DFT results

We ran r²SCAN on an In atom (bonded to 5 O; 3.99 Å from the defect) at an O vacancy (charge 0; the missing O was bonded to 1 In, 1 Ga and 1 Zn; nearest metals Ga at 1.7 Å, In at 1.8 Å, Zn at 1.9 Å, Ga at 3.7 Å and In at 4.0 Å) in amorphous 1:2:1 indium-gallium-zinc oxide (remark: not checked against measurements; a learned potential made the glass; with the core hole its sign may differ) and found that its initial-state In 1s binding-energy shift (relative to its element's mean in the defect-free film) is 0.25 eV and its initial-state In 1s binding-energy shift (relative to the same atom without the defect) is 0.12 eV.
When the reaction Si2H6* → 2 SiH3* on Si-terminated tetragonal WSi2(112) precovered with 8.0 Cl per nm² (1.24 nm² cell) is calculated with harmonic transition-state theory on rev-vdW-DF2 (remark: this method missed its lab check on clean surfaces' barriers; the layer has a lower arrangement that the search missed; the surface itself rearranges; may include a further rebuilding of the surface; no saddle, and the path may rise further), the log10 of the reaction probability per collision from the gas (300 °C, if the layer doesn't block it) is -23.1.
We ran optB88-vdW//rev-vdW-DF2 on the reaction Zr(CH3O)(MeCp)* → Zr(CH3O)* + (MeCp)* on Si-terminated ZrSi2(021) (axes c < a < b) (remark: this method puts whole depositions too far uphill) and found that its reaction energy (each species adsorbed separately) is 1.11 eV.
When a scandium substitutional (Sc_Mo) in cubic Mo (space group Im3̄m, cubic) is calculated with r²SCAN (remark: not checked against measurements), the solution energy (against bulk Sc) is -0.10 eV.
When the calcium–hafnium complex (Ca_Al–Hf_Al) in α-Al₂O₃ (space group R3̄c, rhombohedral) (charge +1, spin 1/2, about C1 symmetry, nucleus: Al with 6 O at 1.79 to 2.18 Å, 2.18 Å from the atom with the most spin) is calculated with DD-PBE0 on HSE06 geometries (remark: the isotropic part lacks core polarization), the isotropic ²⁷Al hyperfine coupling a is -25.5 MHz and the axial ²⁷Al hyperfine coupling b (A∥ = a + 2b) is 0.57 MHz.
We ran GGA-PBEsol on perovskite SrZrO3 with 1 Si for Zr in 8 formula units (stress-free, space group R-3, pseudocubic axes a ≤ b ≤ c) (remark: not checked against measurements) and found that its lattice constant a is 4.038 Å, its lattice constant b is 4.038 Å, its lattice constant c is 4.038 Å, its volume per formula unit is 65.83 Å³ and its mean bond angle at the anions that join octahedra is 160.0 degrees.
When an In atom (bonded to 6 O; 2.71 Å from the defect) at interstitial H (charge +1; as a hydroxyl; nearest metals Zn at 2.4 Å, In at 2.6 Å, In at 2.7 Å, In at 3.0 Å and In at 3.1 Å) in a-In-Zn-O (cation ratio In:Zn = 5:1) is calculated with HSE06 on r²SCAN geometries (remark: such values missed their lab check, which had only other elements; a learned potential made the glass), the quadrupole coupling C_Q of ¹¹⁵In is 202 MHz.
When a Zn atom (bonded to 4 O; 3.85 Å from the defect) at an O vacancy with one H 2.3 Å away (charge -1; as H on metal; the missing O was bonded to 1 In and 3 Zn; the metals nearest to the vacant site are In at 1.5 Å, Zn at 1.7 Å, Zn at 1.9 Å, Zn at 2.4 Å and Zn at 3.4 Å) in a-In-Zn-O (cation ratio In:Zn = 1:1) is calculated with HSE06 on r²SCAN geometries (remark: such values missed their lab check; a learned potential made the glass; it may ionize in a larger cell; metals trap two of the electrons, and in HSE06 such forms are almost never as stable as charge +1), the quadrupole coupling C_Q of ⁶⁷Zn is -20.3 MHz.
We ran HSE06 on r²SCAN geometries on a Zn atom (bonded to 4 O; to 5 O without the defect; 2.33 Å from the defect) at interstitial H (charge -1; as a hydroxyl; nearest metals Zn at 2.3 Å, In at 2.5 Å, In at 2.7 Å, In at 2.8 Å and In at 2.9 Å) in a-In-Zn-O (cation ratio In:Zn = 2:1) (remark: such values missed their lab check; a learned potential made the glass; it may ionize in a larger cell; metals trap two of the electrons, and in HSE06 such forms are almost never as stable as charge +1) and found that its quadrupole coupling C_Q of ⁶⁷Zn is 26.6 MHz.
When a hydrogen interstitial defect (Hᵢ) in cubic ordered ZnSe₀.₂₅S₀.₇₅ (space group P4̄3m, cubic) (atomically ordered alloy) is calculated with DD-RSH-CAM (remark: a lower state may be missing; this method missed its lab check), the highest stable charge is 1 e and the lowest stable charge is -1 e.
When a ferroelectric o-phase (Pca21) HfO₂ (001) layer between two grounded Ti-terminated TiN (111) contacts (8 cation planes thick, rock-salt TiN strained to fit the film, abrupt single-domain model, polarization counted from cubic fluorite, with 1/2 O removed and 1/2 N added for each outermost cation at its top interface, polarized away from the top interface) is calculated with RPBE on r²SCAN+rVV10 geometries (remark: the same calculation in HSE06 missed its lab check), the electron barrier (interface that the polarization points away from) is 1.46 eV, the electron barrier (interface that the polarization points toward) is 1.20 eV, the hole barrier (interface that the polarization points away from) is 3.10 eV and the hole barrier (interface that the polarization points toward) is 3.36 eV.
When the tungsten–hydrogen complex (W_Hf–Hᵢ) in ordered Hf₀.₅Zr₀.₅O₂ (space group Pc, monoclinic) (polar orthorhombic phase, Hf and Zr in alternate (001) planes, charge 0, spin 1/2, about C1 symmetry, nucleus: O with 1 W at 2.12 Å, 2 Zr at 2.16 to 2.30 Å and 1 Hf at 2.26 Å, 2.12 Å from the atom with the most spin) is calculated with r²SCAN on HSE06 geometries (remark: in a test radical the isotropic part was over 25% off the all-electron value), the isotropic ¹⁷O hyperfine coupling a is -2.65 MHz and the axial ¹⁷O hyperfine coupling b (A∥ = a + 2b) is -4.17 MHz.
When an I atom (in H2ISi; bonded to Si, and to La of the surface) of reacted SiH2I2 (split into H2ISi (on La and O) and I (on La)) on clean hexagonal La₂O₃(0001) (areal coverage of 0.83 per square nanometer) is calculated with HSE06 ΔSCF on r²SCAN+rVV10 geometries (remark: its lab check passed, but had no case like this; other products may be lower; a little less sure, as it converged slowly), the core-level I 3d5/2 binding energy (from the vacuum level of the adsorbate-free surface, calibrated to one measured line) is 625.18 eV.
We ran rev-vdW-DF2 on an ordered monolayer of the alcohol C4H10O (R-OH → RO* + ½ H2, R = butyl) on bare Au(111) (3.92 molecules per nm², 2 per cell) (remark: this kind of calculation missed its lab check; without the herringbone reconstruction) and found that its monolayer thickness (from the uncoated surface's top atom to the molecules', not counting H) is 5.2 Å.
We ran optB88-vdW//rev-vdW-DF2 on the reaction Ti(N(CH3)2)4* → Ti(N(CH3)2)3* + N(CH3)2* on Si/Ti-terminated C54-TiSi2(131) (axes a < b < c) (remark: this method puts whole depositions too far uphill) and found that its reaction energy (each species adsorbed separately) is -1.58 eV.
We ran transition-state theory on RPBE with r²SCAN+rVV10's prefactor on a single Zn adatom on Ag(100) (remark: the same calculation in r2SCAN+rVV10 missed its lab check on barriers; the prefactor is assumed, and may be tenfold off) and found that its rate per path of exchange with a surface atom (25 °C) is 1.6e+07 s⁻¹, its rate per path of exchange with a surface atom (100 °C) is 2e+08 s⁻¹, its rate per path of exchange with a surface atom (250 °C) is 3.5e+09 s⁻¹ and its rate per path of exchange with a surface atom (400 °C) is 1.7e+10 s⁻¹.